Calculated properties

AgAuAl₂O₄ (P6̄m2), under 5 GPa / r²SCAN (remark: without LO-TO splitting) / highest optical phonon frequency at Γ 823 cm⁻¹
Zr6GaZn (P-6m2) / GGA-PBEsol (remark: doubtful) / ρab (phonon-limited, 300 K) 116.3 micro-ohm cm / e-ph resistivity at 300 K (I ∥ c) 133.4 micro-ohm cm / electron-phonon mass enhancement parameter λ 0.789 / electron mean free path λ (300 K) 1.456 nm
Pb₄SnS₃TeSe (Imm2) / DFT-LDA / formation enthalpy -0.51 eV/atom
KLa₂RuO₆ (C2/m) / r²SCAN (remark: not the ground state) / CBM effective mass 1.25 m0
SnSiS₂Se₂ (C2) / r²SCAN / ⟨dNN⟩ (Sn site, 4-fold coordination) 2.493 angstrom
Ti₂S (P3̄m1) / r2SCAN-L / density of states N(E) averaged over approximately EF ± 0.2 eV 0.436 states/eV per atom
ScCo₂Al (Fm3̄m), using the ScCo₂Sn cell parameters / r²SCAN / density of states N(E) averaged over approximately EF ± 0.2 eV 0.338 states/eV per atom / average vF 2.892 10⁵ m/s / largest atomic spin magnetic moment 0.191 μB
YCu₄Zn₂ (I4/mmm) / r2SCAN+rVV10 / density of states N(E) averaged over approximately EF ± 0.4 eV 0.402 states/eV per atom
Zn₂STe (P4̄m2), uniaxial strain ∥ [001]: -1.6% / PET-OMAD-S+D3(BJ) (machine-learned potential) / E_strained − E_unstrained 0.983 meV/atom / σ (uniaxial, tension positive) -0.808 GPa
AuAgIn (F4̄3m) / PET-OMat-S (machine-learned potential) / volume per atom 23.1 Å³ per atom
BaY₃Al₈ (P3m1) / rev-vdW-DF2 / density of states N(E) averaged over approximately EF ± 0.4 eV 0.541 states/eV per atom
SrPdTe (F-43m) / GGA-PBEsol / lowest ω_opt(Γ) (< 0 if imaginary) 85.42 cm⁻¹
Al₃NP₂ (P4̄m2), uniaxial strain ∥ [001]: -1.5% / mTASK / calculated band gap Eg 1.51 eV
RbLiCl₂ (P4/nmm) / HSE06+BSE / lowest direct exciton binding energy 0.893 eV / EX (lowest bright state) 5.568 eV / real part of the complex refractive index at 589 nm with excitonic effects 1.746
YZn₂Al₂ (I4/mmm) / HSE (remark: doubtful: it includes the strain energy of another functional's geometry) / formation enthalpy -0.44 eV/atom
CuNbO₃ (C2/m), +2% biaxial (001) strain at constant perpendicular cell length / r2SCAN+rVV10+SOC / E_strained − E_unstrained 4.208 meV/atom / mean in-plane normal stress in the tension-positive convention 2.449 GPa
La3AlO (Pm-3m), +1.12% shear strain between [110] and [001] / r²SCAN / density of states N(E) averaged over approximately EF ± 0.2 eV 0.563 states/eV per atom / intraband plasma frequency ωp (isotropic average) 3.851 eV / bulk resistivity × MFP, directional mean 18.82 10⁻¹⁶ Ω m² / E_strained − E_unstrained 0.370 meV/atom / shearing stress (τ) 0.413 GPa
MgCd₂ZnTe₄ (R3m) / GGA-PBEsol / CBM effective mass 0.09 m0
Ca₃ZnAl₃Sn₂ (P6̄2m) / optB88-vdW (remark: doubtful: it includes the strain energy of another functional's geometry) / formation enthalpy -0.46 eV/atom
KLi₂F₃ (Immm) / HSE / volume per atom 11.6 Å³ per atom
CaAsPN₄ (Cc) / r²SCAN / volume per atom 12.6 Å³ per atom
KNaZn₃O₄ (Cm) / MACE-MPA-0 (machine-learned potential) (remark: without LO-TO splitting) / highest optical phonon frequency at Γ 575 cm⁻¹
Hf₃Zn₂Sn (P4/mmm) / HSE / density of states N(E) averaged over approximately EF ± 0.2 eV 0.583 states/eV per atom
BeTe (beryllium telluride) (P4₂/mnm) / r²SCAN / volume per atom 23.8 Å³ per atom